Computed values

| Crystal | Case | Method | Remark | Result |
|---|---|---|---|---|
| amorphous La0.8Si0.2O1.6 on 4H-SiC | - | r2SCAN with hybrid band edges | a learned potential made the glass; this method failed a lab check: barrier for electrons | conduction-edge offset (barrier for electrons) 0.902 eV |
| Pna2₁ LiB₃O₅ (100) covered by Fd3̄m Si (110) | - | r2SCAN+rVV10 with HSE06 band edges | - | valence band lineup (Si measured from LiB₃O₅) 5.20 eV; conduction band lineup (Si measured from LiB₃O₅) -2.10 eV |
| monolayer MoTe2 on Ti(11-20) | - | r2SCAN+rVV10 with HSE06 band edges | the sheet didn't stay whole; this method failed a lab check: a barrier's change between two contacts, against spectra | φBn 0.891 eV; φBp 0.485 eV |
| C2/m Zn₂V₂O₇ (021) with a Fd3̄m Si (110) overlayer | - | r2SCAN+rVV10 | - | separation work 1.96 J m⁻²; minimum interfacial distance 1.68 Å; interfacial dipole -0.80 eV |
| F as an interstitial at the interface of SiO2 on Si(001), model with a dimer | 1.69×10¹⁴ per cm² | HSE06 hybrid DFT | a lone dopant may differ; an idealized interface; this method failed its lab check | dopant segregation energy (interface minus Si bulk) -1.96 eV; dopant-induced potential step at the SiO₂/Si interface (positive when SiO₂ bands rise relative to Si) -0.12 eV |
| P3̄m1 ZrTe₂ (0001)/R3̄m Bi₂Se₃ (0001) Schottky contact | - | r2SCAN+rVV10 with HSE06 band edges | this method failed a lab check: a barrier's change between two metals on one substrate | φBp 0.63 eV |
| Imma SiB₃ (010) with a F4̄3m InAs (110) overlayer | - | r2SCAN+rVV10 | - | separation work 1.98 J m⁻²; minimum interfacial distance 2.12 Å; interfacial dipole -1.27 eV |
| B in place of Si at the interface of CoSi(001) on Si(001) | 1.35×10¹⁴ per cm² | HSE06 hybrid DFT | an idealized interface; the same calculation in r2SCAN failed its lab check | n-type SBH 0.94 eV; p-type Schottky barrier height 0.21 eV |
| P-4m2 AlInAs2(001) [zincblende (100)] on I-42d MgGeAs2(001) | - | HSE06 hybrid DFT | not checked against measurements | valence band lineup (AlInAs₂ measured from MgGeAs₂) -0.04 eV; conduction band lineup (AlInAs₂ measured from MgGeAs₂) -0.15 eV |
| MoNi3 on AlGaN2(0001) | - | r2SCAN with HSE06 band edges | this method failed its lab check | φBn 1.91 eV; φBp 2.27 eV |
| largely disordered Tl3Cr on amorphous HfO2 with 2 O/nm² between them | - | r2SCAN with HSE06 band edges | a learned potential made the glass; doubtful | φBp 3.482 eV |
| La (001)/TiSi-terminated Ti₅Si₃ (0001) interface | - | r2SCAN+rVV10 | - | ideal work of separation (W_sep) 2.61 J m⁻²; min(W_sep, 2γ_metal) 1.68 J m⁻²; contact angle θ 0 degrees; interfacial spacing d 2.13 Å |
| P2₁/m TiS₃ (001) with a Pm3̄m SrHg (110) overlayer | - | r2SCAN+rVV10 | - | minimum interfacial distance 2.80 Å; interfacial dipole -2.19 eV |
| Pd (111)/BeAl₂O₄ (100) interface | - | r2SCAN+rVV10 | this method failed a lab check: a work of adhesion's change between two substrates | ideal work of separation (W_sep) 1.60 J m⁻²; min(W_sep, 2γ_metal) 1.60 J m⁻²; contact angle θ 99 degrees |
| P3̄m1 SrZn₂As₂ (0001) with a P6₃/mmc GaS (0001) overlayer | - | r2SCAN+rVV10 | - | separation work 0.28 J m⁻²; minimum interfacial distance 2.97 Å; interfacial dipole -0.36 eV |
| amorphous HfO₂ covered by crystalline Cr, interfacial oxygen 4.5 nm⁻² | - | r2SCAN with HSE06 band edges | a learned potential made the glass; doubtful | φBp 3.76 eV |
| Ir (111)/Sc-terminated ScB₂ (0001) interface | - | r2SCAN+rVV10 | this method failed its lab check | ideal work of separation (W_sep) 5.39 J m⁻²; min(W_sep, 2γ_metal) 5.39 J m⁻²; contact angle θ 31 degrees |
| WSe2 on PtSeS | - | r2SCAN+rVV10 with HSE06 band edges | this method failed a lab check: barrier for holes | valence band lineup (PtSeS measured from WSe₂) -1.363 eV |
| P4/nmm HfSiS (001) with a Pm3̄m VIr₃ (100) overlayer | - | r2SCAN+rVV10 | - | separation work 2.66 J m⁻²; minimum interfacial distance 2.26 Å; contact potential difference 0.35 eV |
| C2/c Lu₂SiO₅ (201̄) covered by P4₂/nmc ZrO₂ (100) | - | r2SCAN+rVV10 with HSE06 band edges | - | valence band lineup (ZrO₂ measured from Lu₂SiO₅) -0.20 eV; conduction band lineup (ZrO₂ measured from Lu₂SiO₅) -1.02 eV |
| amorphous Ca₀.₆Al₀.₄O₁.₂/GaN interface | - | dielectric-dependent PBE0 | a learned potential made the glass | theoretical band-gap energy of the gate insulator 5.992 eV |
| Ca(001) on Mo2C(110) (ζ-Fe2N structure) | - | r2SCAN+rVV10 | - | ideal work of separation (W_sep) 2.37 J m⁻²; min(W_sep, 2γ_metal) 1.10 J m⁻²; contact angle θ 0 degrees; interfacial spacing d 1.84 Å |
| amorphous ZrO₂ covered by largely disordered CrSr, interfacial oxygen 4.5 nm⁻² | - | r2SCAN meta-GGA | a learned potential made the glass | work function Φ of the detached electrode 2.935 eV |
| Fm-3m NdS(100) on Cmcm Sr2Ta2O7(010) | - | r2SCAN+rVV10 | this method failed a lab check: work of separation | separation work 0.94 J m⁻² |
| R-3m HgIn(10-14) on P21/c Ca3WO6(001) | - | r2SCAN+rVV10 | - | minimum interfacial distance 2.15 Å; interfacial dipole 1.81 eV |
| Pm3̄m SrMg (110)/F4̄3m ZnTe (110) Schottky contact | - | r2SCAN+rVV10 with HSE06 band edges | this method failed a lab check: a barrier's change between two metals on one substrate | φBn 0.97 eV; φBp 1.07 eV |
| SiGe (78.125% Ge)/SiGe (40.625% Ge) heterojunction on Si₀.₉₆₈₇₅Sn₀.₀₃₁₂₅(001) | - | HSE06 + spin-orbit coupling | - | conduction band lineup (Si₀.₅₉₃₇₅Ge₀.₄₀₆₂₅ measured from Si₀.₂₁₈₇₅Ge₀.₇₈₁₂₅) -0.150 eV; valence band lineup (Si₀.₂₁₈₇₅Ge₀.₇₈₁₂₅ measured from Si₀.₅₉₃₇₅Ge₀.₄₀₆₂₅) 0.391 eV; theoretical Eg(Si₀.₂₁₈₇₅Ge₀.₇₈₁₂₅) 0.666 eV; theoretical Eg(Si₀.₅₉₃₇₅Ge₀.₄₀₆₂₅) 0.907 eV |
| I4/m Zr5Te4(100) on Pnma Ni3B(011) | - | r2SCAN+rVV10 | - | separation work 2.61 J m⁻²; minimum interfacial distance 2.39 Å; contact potential difference -1.37 eV |
| P1̄ HfZrO₄ (001) [baddeleyite (001)] with an I4₁/a CaMoO₄ (001) overlayer | - | r2SCAN+rVV10 | - | separation work 2.12 J m⁻²; minimum interfacial distance 2.23 Å; interfacial dipole -0.34 eV |
| Ti2AlC on SiGe(001) | - | r2SCAN meta-GGA | - | interfacial energy 0.08 J m⁻² |
| MoNi₄–O-terminated diamond (100) interface | - | r2SCAN with HSE06 band edges | this method failed its lab check | φBn 3.55 eV; φBp 1.75 eV |
| bilayer with Mo₀.₅W₀.₅Se₂ on top of GaS | - | r2SCAN+rVV10 | - | interlayer binding energy 14.80 meV/Å²; vdW gap width 3.526 Å; interfacial dipole 0.028 eV |